Formula; Space group; System; Method; Remark; Result
MoCo3GeSi3; R3, no. 146; -; r²SCAN; -; electronic density of states near the Fermi level (within about 0.2 eV) 0.704 states/eV per atom
zinc silicon nitride (ZnSiN2); P3m1, no. 156; -; PET-MAD-S 1.6 (machine-learned potential); without LO-TO splitting; top zone-centre optical mode 1020 cm⁻¹
Co2PdFe; P2_1/m, no. 11; -; r²SCAN; -; net spin moment 1.72 μ_B/atom
CuMgS2; P-4m2; -; PET-OMat-S (machine-learned potential); without LO-TO splitting; top zone-centre optical mode 336 cm⁻¹
NbVO4; Pmn2_1, no. 31; under uniaxial strain of +0.75% in the [010] direction; GGA-PBEsol; -; "electronic density of states near the Fermi level (within about 0.4 eV) 0.443 states/eV per atom; spin polarization near EF 64.89 %; largest local magnetic moment (spin contribution) 1.597 μ_B; total energy per atom referenced to zero strain 0.234 meV atom⁻¹; σ_uniaxial (tensile > 0) 0.942 GPa"
SnSi2O6; C2, no. 5; -; MACE-MPA-0+D3(BJ) (machine-learned potential); -; E_form -2.51 eV/atom
MnGeS2; C2/m, no. 12; under biaxial strain of -1.5% in the (001) plane; GGA-PBE; -; "a-axis length 6.377 Å; b-axis lattice constant 3.679 Å; unit-cell parameter c 6.598 Å; ρ 4.350 g/cm3; avg. NN distance rNN 2.601 Å; shortest bond length from Ge to its first coordination sphere 2.701 Å"
Al4GaB7N12; P3m1, no. 156; -; r²SCAN; -; E_form -1.00 eV/atom